Calculations on Sc3Ru2Si4 in C2/m, monoclinic with r2SCAN meta-GGA yield an elastic stiffness constant C44 of 69.5 GPa, an elastic stiffness constant C55 of 77.8 GPa, an elastic stiffness constant C66 of 96.2 GPa, an elastic stiffness constant C15 of -3.6 GPa, an elastic stiffness constant C25 of -13.1 GPa and an elastic stiffness constant C35 of -40.1 GPa.